With DFT-HSE06, we obtain for an O vacancy with added 2 H near the interface of amorphous ZrO2 on amorphous Al2O3 (0.1 Å into the amorphous Al2O3 from interface 1) (remark: one site in one model; the passivant doesn't stay bonded at the defect; the defect moves or rebonds away from this site; its depth differs with its charge; this method missed its lab check) a thermodynamic charge-state transition energy (+4/0) measured from the valence band top of amorphous ZrO₂ of 3.47 eV.